DFT results

Crystal, Space group, Case, Functional, Remark, Isotropic component of the ¹⁷⁷Hf hyperfine tensor [MHz], Dipolar ¹⁷⁷Hf hyperfine coupling constant T (A∥ = a_iso + 2T) [MHz]
HfO2, Pca21, "N on O's site next to interstitial H, charge +1, spin 1/2, on the O site with 3 Hf at a mean 2.10 Å, about C1 symmetry, nucleus: Hf with 6 O at 2.03 to 2.25 Å and 1 N at 2.22 Å, 2.22 Å from the atom with the most spin", PBEsol on HSE06 geometries, this charge is never the stable one; the electron may be partly the host's own; the isotropic part lacks core polarization, -6.49, 0.72